First-principles data

Task: estimate the LDA result for ScGeSe₂I (space group I-4m2, no. 119) ((001) in-plane biaxial strain of -1.6%).
Answer: atomic volume 28.2 Å³ per atom

Task: estimate the GW (G₀W₀@PBE) result for hexagonal diamond silicon (space group P6₃/mmc, no. 194) (-1.2% uniaxial deformation along [1-100]).
Answer: computed direct band gap 1.647 eV
Experimentally, unstrained Si (phase not stated) has a smallest direct gap of 3.4 eV (4 K).

Task: estimate the MS2 result for Y₃LuO₆ (yttrium lutetium oxide) (space group R3, no. 146) ((0001) plane strained biaxially by +3.6%, remaining dimensions unchanged).
Answer: computed direct band gap 4.101 eV

Q: What does r2SCAN give for SrMnSbF (space group P4/nmm, no. 129) ((001) in-plane biaxial strain of +1.5%)?
A: The maximum local spin moment is 4.120 μ_B, the strain-induced change in total energy is 2.174 meV atom⁻¹ and the half-trace of the in-plane stress tensor (compression negative) is 1.113 GPa.

Task: estimate the PBEsol result for MnPd2Ni (space group Pmm2) (remark: doubtful).
Answer: spin polarization P close to the Fermi level -12.48 %

Q: What does SevenNet-l3i5+D3(BJ) (machine-learned potential) give for WSTe (space group P-3m1, no. 164) (ordered, space group P-3m1, 15% unlike pairs)?
A: The atomic volume is 20.5 Å³ per atom.

Task: estimate the RPBE result for an isolated sheet of Nb₅S₈ (niobium sulfide) (remark: doubtful).
Answer: density of states within about 0.2 eV of the Fermi energy 0.358 states/eV per atom

Task: estimate the r2SCAN result for Ta₃FeS₆ (tantalum iron sulfide) (space group P6₃22, no. 182) (-1% uniaxial deformation along [0001]).
Answer: magnetic moment per atom 0.09 μB/atom

Q: What does PW91 give for GaAl2PAs2 (space group Cm)?
A: The computed bandgap is 1.43 eV.

Q: What does LDA give for NbMo₃S₈ (niobium molybdenum sulfide) (space group Imm2, no. 44) (remark: doubtful)?
A: The density of states within about 0.4 eV of the Fermi energy is 0.242 states/eV per atom.

Q: What does PBE give for GeSb (space group Fm-3m) (+2% biaxial strain in the (001) plane)?
A: The atomic volume is 25.5 Å³ per atom.

Task: estimate the PBEsol result for ScTe (scandium monotelluride) (space group P6₃/mmc, no. 194).
Answer: ΔEf -1.21 eV per atom

Q: What does PBE give for ZrRuCoSi₂ (zirconium ruthenium cobalt silicide) (space group I-4m2, no. 119)?
A: The c-axis resistivity–mean free path product is 9.754 10⁻¹⁶ Ω m².

Q: What does HSE06@PBE give for kyanite (Al₂SiO₅) (-1.5% uniaxial deformation along [001])?
A: The computed direct band gap is 7.931 eV.
In the lab, unstrained Al2SiO5 (kyanite, P-1) shows a band gap of 9.4 eV (300 K, normal-incidence specular reflectance).

Task: estimate the mBJ result for beta-tin nitride (space group P6₃/m, no. 176).
Answer: conduction-band effective mass 0.17 mₑ

Q: What does PBEsol give for scandium aluminate perovskite (space group Pnma, no. 62) (+3% uniaxial deformation along [001])?
A: The strain-induced change in total energy is 7.913 meV atom⁻¹ and the uniaxial stress (+ tensile, − compressive) is 9.411 GPa.

Q: What does PBE give for TaVO4 (space group Cmmm) (-0.8% biaxial strain in the (001) plane)?
A: The atomic volume is 11.2 Å³ per atom.

Task: estimate the LDA result for Hf₂ZrTiS₈ (hafnium zirconium titanium sulfide) (space group P-42m, no. 111) (pressure: 7.5 GPa).
Answer: conduction-band effective mass 0.16 mₑ

Task: estimate the PBEsol result for an isolated sheet of Sb₂S₃ (antimony trisulfide).
Answer: electron affinity χ 4.25 eV

Q: What does PBE give for HfWO₅ (hafnium tungsten oxide) (space group Pmm2, no. 25) (remark: doubtful: the gap is so narrow that the bands may be inverted)?
A: The conduction-band effective mass is 1.23 mₑ.

Task: estimate the r2SCAN result for In₅AlAs₆ (indium aluminum arsenide) (space group Cm, no. 8).
Answer: density ρ 5.296 g/cm^3, avg. NN distance rNN 2.579 Å, lattice parameter a 18.57 Å, unit-cell parameter b 4.268 Å, c lattice constant 8.540 Å and conventional-cell β 103.3 °

Task: estimate the r2SCAN result for Nb3MoN4 (space group Pmm2) (+4.5% uniaxial strain along [010]).
Answer: maximum distance from N to its first-shell neighbors 2.269 Å and average strain perpendicular to the loading direction -0.844 %

Task: estimate the PBE result for AgScS₂ (silver scandium sulfide) (space group R3m, no. 160).
Answer: density ρ 4.264 g/cm^3, avg. NN distance rNN 2.519 Å, lattice parameter a 3.766 Å, c lattice constant 20.63 Å and avg. NN distance at the Sc site (6 neighbors) 2.604 Å

Task: estimate the LDA result for AuBiCl₄ (gold bismuth chloride) (space group Cmmm, no. 65).
Answer: conduction-band effective mass 0.45 mₑ